Relaxed structures from a DFT study of a Ga dangling bond (backed by three N) near the interface of Al2O3 on Al0.25Ga0.75N(0001)

They can include metastable forms and reference structures, such as a clean host or a free molecule. Learned potentials proposed many of the starting structures, and made any amorphous part.

A reaction's end (Al71FGa56H5N75O80), relaxed in r2SCAN:
288
Lattice="11.4785 0 0 -0.4415 11.47 0 -0.3357 -0.4538 23.5157" pbc="T T T"
N 3.497 0.889 0.023
N 5.58 3.179 0.044
N 8.725 2.399 0.146
N 2.532 4.003 0.126
N 10.949 4.797 0.113
N 7.845 5.496 0.066
N 0.805 10.094 0.063
N 0.359 1.686 0.195
N 4.713 6.291 0.206
N 6.922 8.593 0.185
N 6.538 0.164 0.316
N 1.736 7.083 0.275
N 10.041 7.844 0.321
N 3.948 9.326 0.258
N 9.117 10.921 0.331
Al 5.179 1.461 0.729
Ga 2.185 2.182 0.721
Ga 10.474 3.008 0.742
Ga 7.351 3.721 0.68
Ga 4.326 4.465 0.766
Ga 1.22 5.257 0.8
Ga 9.569 6.002 0.804
Ga 6.541 6.763 0.778
Al 3.486 7.573 0.846
Ga 0.354 8.355 0.846
Ga 2.568 10.626 0.758
Ga 10.959 11.342 0.803
Al 8.285 0.721 0.875
Ga 8.668 9.092 0.895
Al 5.666 9.838 0.857
N 5.17 1.397 2.674
N 2.153 2.174 2.697
N 10.514 2.976 2.699
N 7.396 3.732 2.686
N 4.313 4.496 2.727
N 6.519 6.806 2.735
N 3.395 7.566 2.734
N 5.658 9.899 2.746
N 2.551 10.675 2.722
N 10.947 11.377 2.747
N 8.237 0.689 2.757
N 1.238 5.311 2.754
N 9.609 6.021 2.759
N 0.392 8.313 2.789
N 8.721 9.097 2.814
Al 6.501 0.19 3.338
Al 3.442 0.938 3.334
Ga 0.365 1.706 3.343
Ga 8.733 2.483 3.345
Ga 5.636 3.199 3.313
Ga 2.545 3.982 3.337
Ga 7.829 5.51 3.349
Ga 4.749 6.289 3.349
Ga 3.867 9.371 3.345
Ga 10.948 4.755 3.369
Al 1.68 7.052 3.37
Ga 10.067 7.813 3.374
Ga 6.948 8.586 3.4
Ga 0.807 10.121 3.39
Ga 9.161 10.899 3.384
N 6.52 0.189 5.243
N 3.404 0.905 5.254
N 0.314 1.733 5.302
N 8.783 2.489 5.309
N 5.639 3.223 5.273
N 2.541 3.986 5.292
N 10.927 4.721 5.329
N 7.808 5.56 5.303
N 4.791 6.325 5.308
N 1.664 7.048 5.269
N 10.032 7.849 5.326
N 3.839 9.398 5.301
N 0.826 10.137 5.339
N 9.168 10.85 5.342
N 6.983 8.574 5.354
Ga 11.39 -0.069 5.945
Ga 8.284 0.695 5.917
Ga 5.173 1.441 5.898
Ga 2.097 2.202 5.938
Al 10.51 2.973 5.929
Ga 7.408 3.75 5.897
Ga 4.316 4.517 5.884
Ga 1.222 5.267 5.941
Ga 9.604 6.037 5.91
Al 6.526 6.818 5.903
Ga 3.426 7.592 5.912
Ga 0.344 8.337 5.928
Al 8.731 9.094 5.917
Ga 5.63 9.88 5.913
Al 2.549 10.642 5.925
N 10.511 2.928 7.835
N 7.429 3.726 7.845
N 4.268 4.508 7.827
N 6.526 6.825 7.793
N 8.747 9.106 7.814
N 2.566 10.618 7.83
N -0.059 -0.034 7.904
N 8.288 0.731 7.889
N 5.16 1.458 7.856
N 2.058 2.24 7.917
N 1.256 5.244 7.916
N 9.615 6.027 7.854
N 3.431 7.64 7.867
N 0.344 8.33 7.878
N 5.582 9.894 7.873
Al 8.757 2.502 8.418
Ga 5.629 3.253 8.435
Ga 4.752 6.311 8.41
Ga 6.961 8.629 8.434
Ga 6.501 0.213 8.491
Ga 3.392 0.937 8.512
Al 0.328 1.706 8.534
Al 2.57 3.983 8.472
Ga 10.913 4.741 8.495
Ga 7.836 5.541 8.458
Ga 1.676 7.07 8.501
Ga 10.056 7.805 8.499
Al 3.852 9.389 8.473
Ga 0.798 10.11 8.528
Ga 9.202 10.886 8.468
N 8.795 2.555 10.286
N 4.756 6.291 10.331
N 5.604 3.282 10.371
N 2.648 3.993 10.379
N 7.803 5.564 10.404
N 10.053 7.783 10.446
N 6.927 8.715 10.375
N 3.86 9.427 10.387
N 9.206 10.887 10.419
N 6.486 0.23 10.5
N 3.368 0.899 10.485
N 0.297 1.697 10.482
N 10.888 4.734 10.461
N 1.689 7.058 10.474
N 0.827 10.067 10.489
Ga 8.327 0.769 10.859
Ga 7.402 3.749 10.938
Ga 1.24 5.226 10.889
Al 5.589 9.922 10.95
Ga 5.116 1.538 11.043
Al 4.376 4.569 10.978
Ga 6.49 6.874 10.955
Ga 3.485 7.598 10.987
Ga 8.739 9.116 10.999
Ga 2.076 2.245 11.066
Al 10.478 2.972 11.053
Ga 0.329 8.28 11.144
Al 2.528 10.606 11.097
Ga -0.084 -0.157 11.192
Ga 9.538 6.026 11.159
O 8.809 1.118 12.601
O 4.728 4.747 12.734
O 1.23 5.042 12.721
O 6.549 7.369 12.717
O 7.335 3.399 12.754
O 3.847 7.459 12.799
O 9.011 8.971 12.829
O 5.323 9.98 12.774
O 4.737 1.996 12.868
O 10.488 3.091 12.85
O 2.518 10.702 12.875
O 1.878 2.452 12.981
O 8.987 6.128 12.975
O 0.208 7.89 13.038
O -0.297 10.718 12.986
H 8.54 0.374 13.175
H 6.143 10.422 13.257
Al 5.713 3.372 13.62
Al 8.12 7.63 13.557
Al 8.825 2.698 13.69
Al 0.538 3.622 13.678
Al 3.945 5.968 13.815
Al 0.835 6.406 13.786
Al 5.256 8.212 13.768
Al 3.308 2.171 13.991
Al 10.523 9.176 13.963
Al 3.916 10.815 14.001
F 7.094 10.997 13.994
Al 1.053 11.152 14.174
O -0.349 5.35 14.582
Al 9.323 5.665 14.747
O 2.382 6.189 14.683
O 4.096 3.573 14.827
O 6.907 8.497 14.771
O 5.434 0.402 14.931
O 3.05 0.606 14.889
O 5.064 6.721 14.934
O 4.198 9.296 14.881
O 8.79 1.404 15.009
O 9.009 3.93 14.953
O 9.592 7.589 14.961
O 0.419 0.806 15.103
O 6.631 2.84 15.075
O 0.729 9.642 15.122
O 9.466 10.17 15.169
Al 7.075 0.931 15.42
O 0.885 3.352 15.413
Al 10.186 0.406 15.452
O 7.513 5.807 15.484
Al 7.945 9.529 15.825
Al 6.507 7.169 16.03
Al 7.522 4.057 16.11
Al -0.12 4.732 16.326
Al 4.595 0.77 16.482
Al 2.341 6.347 16.451
O 7.243 10.933 16.544
Al 0.591 1.923 16.598
Al 4.358 3.871 16.566
Al 4.025 9.02 16.593
O 9.741 5.673 16.784
O 2.502 8.099 16.757
Al 0.982 9.119 16.777
O 0.727 6.124 16.909
Al 9.641 7.46 16.888
O 10.451 1.124 17.014
O 7.972 8.124 16.956
O 6.198 1.342 17.088
O 3.816 2.268 17.117
O 5.941 4.414 17.201
O 5.3 7.918 17.225
O 3.274 5.112 17.296
O 10.804 8.77 17.296
O 3.963 10.651 17.343
O -0.208 3.389 17.545
O 8.511 3.672 17.626
Al 7.184 0.304 18.009
O 1.573 1.335 18.036
Al 9.63 2.362 17.974
O 1.571 9.809 18.367
Al 9.076 5.226 18.522
O 8.494 1.135 18.724
Al 3.249 2.227 18.808
O 9.721 7.099 18.841
Al 5.897 4.527 19.016
Al 5.073 7.569 18.953
Al 10.283 9.204 18.97
Al 1.541 -0.091 19.129
O 2.106 3.599 19.211
Al 2.937 5.217 19.247
O 8.694 10.019 19.204
O 5.909 10.713 19.151
O -0.607 10.905 19.232
Al 0.282 3.373 19.345
O 4.662 5.904 19.305
O 3.748 8.722 19.276
Al 4.105 10.561 19.262
O 1.697 6.555 19.359
O 3.428 0.524 19.496
O 10.578 2.074 19.527
O 4.788 3.184 19.517
O 10.641 4.836 19.477
Al 1.946 8.357 19.523
Al 9.88 0.396 19.573
O 7.531 5.097 19.554
Al -0.185 6.563 19.671
Al 7.125 9.59 19.724
O 6.504 8.001 19.805
O 0.119 8.412 19.943
O 1.602 -0.346 21.038
O 6.708 1.981 21.222
O 0.553 3.546 21.226
O 3.049 5.038 21.177
O 3.99 10.518 21.217
O 9.307 0.518 21.302
O 2.044 8.579 21.346
O 3.406 2.208 21.436
Al 5.225 2.851 21.404
O 5.795 4.668 21.429
O 10.814 6.28 21.445
O 8.93 3.761 21.47
Al 7.588 5.036 21.495
O 7.25 9.659 21.497
Al 3.196 0.379 21.561
O 8.018 6.83 21.598
O 4.824 7.55 21.597
O 10.029 9.188 21.623
Al 0.473 9.515 21.626
Al 10.587 4.463 21.712
Al 8.334 2.027 21.757
Al 2.241 3.56 21.759
Al 6.626 7.983 21.754
Al 4.474 5.804 21.854
Al 3.666 8.907 21.91
Al 9.629 7.45 22.007
Al 8.755 10.387 22.027
H 0.017 1.208 22.689
H 6.227 -0.305 22.805
H 1.367 6.651 22.769

A reaction's end (Al71FGa56H5N75O80), relaxed in r2SCAN:
288
Lattice="11.4785 0 0 -0.4415 11.47 0 -0.3357 -0.4538 23.5157" pbc="T T T"
N 3.485 0.884 0.018
N 5.572 3.175 0.036
N 8.714 2.396 0.149
N 2.522 3.996 0.125
N 10.942 4.794 0.114
N 7.837 5.493 0.064
N 0.795 10.089 0.061
N 0.348 1.68 0.195
N 4.706 6.288 0.203
N 6.915 8.591 0.187
N 6.528 0.16 0.316
N 1.729 7.077 0.275
N 10.034 7.843 0.325
N 3.943 9.325 0.257
N 9.107 10.92 0.329
Al 5.167 1.456 0.728
Ga 2.173 2.175 0.725
Ga 10.466 3.004 0.748
Ga 7.341 3.717 0.688
Ga 4.315 4.461 0.767
Ga 1.212 5.251 0.807
Ga 9.563 5.998 0.809
Ga 6.533 6.76 0.782
Al 3.479 7.569 0.845
Ga 2.558 10.62 0.76
Ga 10.949 11.336 0.807
Al 8.274 0.716 0.88
Ga 0.349 8.348 0.851
Ga 8.66 9.089 0.901
Al 5.658 9.833 0.864
N 5.157 1.385 2.671
N 2.139 2.161 2.697
N 10.501 2.961 2.7
N 7.383 3.718 2.685
N 4.301 4.482 2.725
N 6.509 6.788 2.735
N 3.383 7.55 2.732
N 5.646 9.884 2.748
N 2.538 10.66 2.719
N 10.935 11.363 2.748
N 8.225 0.675 2.758
N 1.225 5.295 2.757
N 9.598 6.003 2.761
N 0.381 8.296 2.79
N 8.711 9.081 2.816
Al 6.487 0.175 3.339
Al 3.428 0.923 3.334
Ga 5.624 3.186 3.319
Ga 2.533 3.967 3.343
Ga 3.853 9.354 3.347
Ga 0.351 1.691 3.351
Ga 8.721 2.467 3.351
Ga 10.935 4.737 3.379
Ga 7.818 5.493 3.359
Ga 4.738 6.274 3.352
Al 1.668 7.034 3.376
Ga 10.056 7.794 3.38
Ga 6.936 8.568 3.403
Ga 0.794 10.105 3.393
Ga 9.149 10.882 3.39
N 6.501 0.164 5.239
N 3.386 0.882 5.249
N 0.296 1.711 5.306
N 8.766 2.463 5.309
N 5.628 3.202 5.276
N 2.527 3.965 5.295
N 10.911 4.689 5.337
N 7.795 5.53 5.311
N 4.778 6.3 5.309
N 1.646 7.019 5.273
N 10.02 7.817 5.329
N 3.819 9.372 5.297
N 0.809 10.111 5.336
N 9.155 10.821 5.341
N 6.968 8.543 5.352
Ga 11.376 -0.094 5.95
Ga 8.268 0.666 5.916
Ga 5.155 1.418 5.895
Ga 2.081 2.179 5.942
Al 10.487 2.942 5.947
Ga 7.398 3.72 5.916
Ga 4.302 4.492 5.891
Ga 9.591 6.004 5.926
Al 6.513 6.787 5.91
Ga 3.41 7.564 5.914
Ga 0.329 8.312 5.936
Al 8.716 9.061 5.917
Ga 5.613 9.85 5.908
Al 2.531 10.618 5.923
Ga 1.202 5.238 5.954
N 5.138 1.434 7.845
N 4.253 4.479 7.833
N 6.514 6.783 7.8
N 8.731 9.056 7.807
N 2.543 10.592 7.823
N -0.074 -0.064 7.901
N 8.266 0.683 7.874
N 2.044 2.215 7.916
N 10.477 2.881 7.854
N 7.42 3.683 7.869
N 1.228 5.204 7.929
N 9.602 5.979 7.869
N 3.41 7.601 7.866
N 0.326 8.3 7.883
N 5.559 9.851 7.857
Ga 5.611 3.221 8.44
Ga 4.738 6.281 8.418
Ga 6.941 8.595 8.433
Ga 6.475 0.173 8.473
Ga 3.375 0.907 8.507
Al 0.316 1.674 8.543
Al 8.731 2.43 8.457
Al 2.554 3.955 8.481
Ga 10.886 4.681 8.534
Ga 7.824 5.503 8.478
Ga 1.653 7.033 8.504
Ga 10.04 7.76 8.504
Al 3.824 9.357 8.461
Ga 0.778 10.083 8.541
Ga 9.184 10.842 8.454
N 8.731 2.43 10.342
N 4.745 6.263 10.341
N 6.43 0.177 10.431
N 5.586 3.255 10.383
N 2.641 3.971 10.392
N 7.792 5.513 10.436
N 6.901 8.674 10.371
N 3.81 9.389 10.361
N 9.196 10.803 10.377
N 3.357 0.874 10.482
N 0.321 1.661 10.471
N 10.853 4.625 10.501
N 1.663 7.011 10.474
N 10.042 7.711 10.452
N 0.806 10.04 10.502
Ga 8.296 0.607 10.944
Ga 7.39 3.687 10.919
Ga 1.201 5.178 10.894
Al 5.538 9.879 10.944
Ga 5.111 1.494 11.015
Al 4.367 4.547 10.995
Ga 6.48 6.844 10.968
Ga 3.458 7.571 10.973
Ga 8.726 9.059 10.983
Ga 2.072 2.219 11.055
Ga 0.313 8.251 11.133
Al 2.508 10.585 11.101
Ga -0.131 -0.17 11.218
Al 10.43 2.796 11.158
Ga 9.538 5.956 11.189
F 9.883 1.126 12.246
O 7.837 -0.126 12.702
O 1.264 5.062 12.738
O 6.572 7.367 12.73
O 5.282 9.951 12.726
O 7.381 3.307 12.765
O 4.77 4.757 12.757
O 3.856 7.475 12.783
O 9.071 8.92 12.806
O 4.761 1.999 12.859
O 10.469 3.282 12.934
O 2.552 10.765 12.895
H 6.558 10.842 12.916
O 1.89 2.458 12.993
O 8.986 6.098 13.032
O 0.238 7.886 13.043
O -0.234 10.666 13.001
H 8.292 0.282 13.477
Al 5.72 3.372 13.631
Al 8.136 7.639 13.557
Al 8.866 2.934 13.748
Al 0.589 3.662 13.688
Al 5.285 8.306 13.707
Al 3.998 6.026 13.81
Al 0.884 6.427 13.797
Al 10.56 9.168 13.932
Al 4.087 10.804 13.888
Al 3.335 2.17 13.977
Al 1.132 11.105 14.162
O 8.718 1.314 14.587
O -0.316 5.423 14.634
O 2.432 6.193 14.697
O 5.621 0.392 14.837
O 4.154 3.539 14.843
Al 9.366 5.736 14.811
O 6.958 8.601 14.754
O 3.197 0.635 14.946
O 5.106 6.798 14.92
O 4.221 9.332 14.871
O 9.604 7.632 14.997
O 0.504 0.809 15.059
O 6.69 2.943 15.124
O 9.042 3.987 15.1
O 0.767 9.634 15.143
O 9.473 10.226 15.086
Al 10.229 0.467 15.233
O 0.901 3.392 15.42
Al 7.067 1.15 15.486
O 7.533 5.887 15.539
Al 8.015 9.575 15.844
Al 6.513 7.266 16.015
Al 7.51 4.178 16.204
Al 4.557 0.759 16.373
Al -0.094 4.775 16.355
O 7.31 11.06 16.418
Al 2.369 6.361 16.461
Al 0.581 1.958 16.553
Al 4.366 3.869 16.588
Al 4.031 9.043 16.567
O 10.325 1.326 16.742
O 9.76 5.724 16.833
O 2.526 8.11 16.767
Al 0.996 9.119 16.795
O 0.76 6.157 16.949
Al 9.645 7.503 16.923
O 7.988 8.207 16.986
O 6.17 1.362 17.079
O 3.824 2.266 17.119
O 5.939 4.442 17.242
O 5.315 7.964 17.229
O 3.284 5.114 17.305
O 10.805 8.803 17.312
O 3.974 10.673 17.31
O -0.193 3.429 17.557
O 8.502 3.723 17.682
Al 9.635 2.406 17.95
Al 7.188 0.301 17.957
O 1.527 1.33 17.986
O 1.58 9.819 18.374
Al 9.083 5.268 18.571
O 8.514 1.129 18.653
Al 3.268 2.239 18.804
O 9.724 7.143 18.881
Al 5.071 7.59 18.951
Al 10.276 9.217 18.993
Al 1.528 -0.073 19.105
Al 5.891 4.557 19.066
O 5.914 10.717 19.1
O 2.108 3.596 19.21
O 8.682 10.038 19.213
Al 4.095 10.582 19.23
O -0.627 10.934 19.183
Al 0.285 3.383 19.343
Al 2.933 5.222 19.257
O 4.651 5.93 19.317
O 3.753 8.744 19.275
O 1.704 6.571 19.386
O 3.404 0.535 19.473
O 10.581 2.07 19.479
O 4.782 3.198 19.523
O 10.646 4.859 19.499
Al 1.957 8.376 19.535
Al 9.86 0.407 19.574
O 7.529 5.138 19.581
Al -0.17 6.586 19.697
Al 7.114 9.604 19.729
O 6.503 8.011 19.807
O 0.13 8.439 19.956
O 1.582 -0.337 21.023
O 6.706 1.992 21.209
O 0.545 3.538 21.221
O 3.044 5.033 21.18
O 3.988 10.539 21.2
O 9.293 0.533 21.294
O 3.4 2.206 21.432
Al 5.218 2.85 21.418
O 5.789 4.675 21.415
O 2.052 8.599 21.353
O 8.929 3.767 21.469
Al 7.586 5.048 21.517
O 10.819 6.295 21.462
O 7.229 9.677 21.499
Al 3.179 0.381 21.558
O 8.015 6.843 21.609
O 4.821 7.56 21.598
O 10.015 9.2 21.611
Al 0.474 9.522 21.63
Al 10.587 4.47 21.717
Al 8.323 2.039 21.77
Al 2.234 3.554 21.763
Al 6.622 7.992 21.76
Al 4.466 5.812 21.853
Al 3.673 8.926 21.91
Al 9.625 7.462 22.015
Al 8.742 10.398 22.027
H 0.008 1.202 22.689
H 6.219 -0.313 22.806
H 1.356 6.643 22.77

A reaction's end (Al71FGa56H5N75O80), relaxed in r2SCAN:
288
Lattice="11.4785 0 0 -0.4415 11.47 0 -0.3357 -0.4538 23.5157" pbc="T T T"
N 3.498 0.886 0.02
N 5.579 3.178 0.044
N 8.726 2.395 0.143
N 2.529 3.998 0.122
N 10.95 4.792 0.114
N 7.846 5.496 0.067
N 0.799 10.09 0.063
N 0.359 1.681 0.194
N 4.713 6.291 0.203
N 6.923 8.595 0.176
N 6.538 0.164 0.314
N 1.736 7.08 0.273
N 10.042 7.839 0.316
N 3.946 9.326 0.253
N 9.114 10.92 0.321
Al 5.179 1.459 0.728
Ga 2.185 2.178 0.719
Ga 10.476 3.003 0.742
Ga 7.353 3.718 0.678
Ga 4.323 4.465 0.762
Ga 1.221 5.253 0.799
Ga 9.572 5.998 0.803
Ga 6.541 6.764 0.772
Al 3.488 7.572 0.842
Ga 0.354 8.35 0.843
Ga 2.566 10.623 0.755
Ga 10.955 11.338 0.799
Al 8.285 0.719 0.873
Ga 8.669 9.09 0.889
Al 5.666 9.836 0.852
N 5.176 1.392 2.675
N 2.158 2.168 2.697
N 10.519 2.969 2.7
N 7.402 3.725 2.686
N 4.319 4.49 2.726
N 6.525 6.8 2.732
N 3.401 7.561 2.732
N 5.663 9.894 2.743
N 2.556 10.669 2.72
N 10.951 11.371 2.745
N 8.243 0.683 2.756
N 1.244 5.305 2.754
N 9.615 6.014 2.759
N 0.397 8.306 2.786
N 8.727 9.09 2.81
Al 6.507 0.183 3.337
Al 3.448 0.932 3.334
Ga 0.371 1.698 3.343
Ga 8.739 2.475 3.347
Ga 5.641 3.193 3.314
Ga 2.552 3.976 3.336
Ga 7.835 5.503 3.348
Ga 4.755 6.284 3.346
Ga 3.873 9.366 3.343
Ga 10.954 4.748 3.368
Al 1.686 7.046 3.369
Ga 10.073 7.806 3.371
Ga 6.953 8.58 3.397
Ga 0.813 10.115 3.387
Ga 9.167 10.891 3.384
N 6.53 0.179 5.242
N 3.416 0.896 5.255
N 0.326 1.722 5.303
N 8.794 2.477 5.314
N 5.651 3.211 5.279
N 2.553 3.977 5.292
N 10.939 4.71 5.33
N 7.819 5.546 5.306
N 4.802 6.315 5.308
N 1.675 7.041 5.269
N 10.045 7.839 5.325
N 3.85 9.391 5.299
N 0.838 10.128 5.336
N 9.18 10.839 5.342
N 6.993 8.564 5.353
Ga -0.075 -0.08 5.947
Ga 8.294 0.68 5.919
Ga 5.185 1.427 5.904
Ga 2.11 2.192 5.94
Al 10.523 2.962 5.93
Ga 7.42 3.736 5.903
Ga 4.328 4.507 5.883
Ga 1.235 5.259 5.939
Ga 9.617 6.026 5.907
Al 6.538 6.807 5.901
Ga 3.438 7.585 5.911
Ga 0.356 8.331 5.93
Al 8.742 9.081 5.915
Ga 5.641 9.87 5.916
Al 2.561 10.633 5.925
N 10.528 2.914 7.838
N 4.285 4.495 7.829
N 6.546 6.808 7.792
N 8.763 9.086 7.81
N 2.581 10.611 7.83
N -0.039 -0.048 7.906
N 8.304 0.709 7.892
N 5.177 1.44 7.866
N 2.077 2.229 7.921
N 7.446 3.704 7.862
N 1.274 5.236 7.914
N 9.634 6.013 7.854
N 3.449 7.633 7.866
N 0.36 8.325 7.881
N 5.599 9.884 7.875
Al 8.781 2.47 8.416
Ga 5.635 3.233 8.435
Ga 7.857 5.528 8.45
Ga 4.768 6.302 8.405
Ga 6.974 8.617 8.435
Ga 6.519 0.195 8.515
Ga 3.407 0.922 8.521
Al 0.349 1.69 8.534
Al 2.585 3.974 8.474
Ga 10.937 4.729 8.491
Ga 1.694 7.064 8.499
Ga 10.075 7.792 8.498
Al 3.867 9.385 8.483
Ga 0.822 10.102 8.544
Ga 9.223 10.864 8.461
N 8.824 2.51 10.298
N 4.778 6.28 10.323
N 5.618 3.263 10.387
N 2.668 3.988 10.383
N 7.833 5.527 10.412
N 10.079 7.756 10.448
N 6.949 8.687 10.37
N 3.87 9.43 10.386
N 9.237 10.845 10.406
N 6.516 0.221 10.526
N 3.382 0.893 10.497
N 0.32 1.683 10.479
N 10.919 4.718 10.457
N 1.708 7.055 10.469
N 0.858 10.065 10.512
Ga 7.426 3.71 10.843
Ga 8.375 0.711 10.892
Ga 1.267 5.229 10.894
Ga 6.513 6.853 10.945
Al 10.517 2.958 11.047
Al 4.391 4.567 10.98
Ga 3.508 7.6 10.982
Ga 8.757 9.082 10.99
Al 5.62 9.894 11.013
Ga 5.115 1.516 11.083
Ga 2.092 2.243 11.075
Ga 0.352 8.277 11.147
Al 2.555 10.611 11.148
Ga -0.067 -0.163 11.211
Ga 9.573 6.003 11.163
O 9.234 1.051 12.559
O 7.363 3.14 12.719
O 4.75 4.793 12.736
O 1.281 5.086 12.732
O 6.608 7.279 12.713
O 5.338 9.802 12.742
H 7.129 2.15 12.768
O 10.541 3.169 12.842
O 3.845 7.425 12.788
O 9.037 8.97 12.824
O 4.629 2.103 12.87
O 1.84 2.472 12.972
O 9.027 6.095 12.98
O -0.238 10.707 12.994
O 2.596 10.811 12.955
H 9.031 0.289 13.118
O 0.228 7.909 13.052
F 6.935 0.806 13.361
Al 8.162 7.612 13.555
Al 9.039 2.623 13.737
Al 5.521 3.448 13.695
Al 0.579 3.674 13.69
Al 5.324 8.184 13.705
Al 3.916 5.985 13.837
Al 0.843 6.431 13.804
Al 4.162 10.597 13.827
Al 3.219 2.184 14.043
Al 10.556 9.2 13.959
Al 1.501 -0.243 14.243
O -0.328 5.339 14.588
O 2.37 6.225 14.726
O 6.946 8.473 14.745
O 4.008 3.646 14.846
Al 9.339 5.648 14.765
O 5.227 0.344 14.903
O 8.995 3.9 14.937
O 5.098 6.675 14.912
O 4.232 9.19 14.874
O 0.279 0.847 15.05
O 8.721 1.357 14.992
O 9.611 7.574 14.969
O 2.82 0.832 15.124
O 6.528 2.943 15.058
O 9.412 10.16 15.133
Al 6.878 1.034 15.23
O 0.712 9.702 15.164
O 0.909 3.363 15.422
Al 10.106 0.379 15.498
O 7.531 5.799 15.475
Al 7.939 9.471 15.848
Al 6.494 7.147 16.014
Al 7.488 4.075 16.111
Al -0.107 4.718 16.34
O 7.118 10.903 16.341
Al 4.382 0.757 16.416
Al 2.314 6.367 16.492
Al 0.584 1.899 16.573
Al 4.328 3.896 16.6
Al 4.011 9.012 16.577
O 9.739 5.644 16.768
O 2.471 8.116 16.78
Al 0.968 9.151 16.807
O 0.702 6.122 16.947
Al 9.65 7.436 16.899
O 10.432 1.08 17.043
O 6.085 1.327 16.952
O 7.967 8.087 16.969
O 3.779 2.314 17.162
O 5.92 4.448 17.218
O 5.284 7.902 17.216
O 3.255 5.14 17.331
O 10.783 8.778 17.303
O 3.876 10.639 17.322
O -0.243 3.357 17.524
O 8.476 3.668 17.61
Al 7.099 0.281 17.835
Al 9.576 2.34 17.945
O 1.52 1.34 18.062
O 1.539 9.821 18.402
Al 9.071 5.208 18.522
O 8.419 1.075 18.61
Al 3.247 2.245 18.846
O 9.717 7.068 18.826
Al 5.058 7.572 18.947
Al 5.887 4.54 19.036
Al 10.267 9.204 18.983
O 5.873 10.709 19.054
Al 1.503 -0.08 19.155
O 2.08 3.6 19.232
O 8.663 10.002 19.164
Al 4.068 10.562 19.225
Al 0.249 3.327 19.331
Al 2.92 5.219 19.266
O 4.651 5.912 19.335
O 3.729 8.718 19.273
O -0.644 10.906 19.265
O 1.688 6.556 19.374
Al 9.805 0.378 19.521
O 3.405 0.53 19.499
O 10.475 2.077 19.514
O 4.779 3.198 19.538
O 10.641 4.815 19.466
Al 1.929 8.357 19.532
O 7.53 5.092 19.559
Al -0.19 6.544 19.663
Al 7.085 9.624 19.702
O 6.486 8.021 19.797
O 0.098 8.398 19.947
O 1.586 -0.338 21.052
O 6.701 1.988 21.224
O 0.527 3.497 21.225
O 3.032 5.037 21.19
O 3.985 10.52 21.2
O 9.259 0.509 21.265
O 2.031 8.589 21.35
O 3.398 2.207 21.433
Al 5.22 2.855 21.415
O 5.792 4.673 21.434
O 10.8 6.263 21.437
O 8.922 3.761 21.475
Al 7.585 5.039 21.5
O 7.221 9.68 21.479
Al 3.193 0.377 21.555
O 8.008 6.837 21.591
O 4.816 7.555 21.598
O 10.008 9.186 21.614
Al 0.458 9.519 21.629
Al 10.581 4.447 21.71
Al 6.618 7.994 21.737
Al 8.327 2.026 21.753
Al 2.222 3.551 21.751
Al 4.466 5.809 21.846
Al 3.659 8.913 21.902
Al 9.623 7.444 22.001
Al 8.735 10.389 22.015
H 0.021 1.206 22.688
H 6.229 -0.305 22.803
H 1.369 6.646 22.767
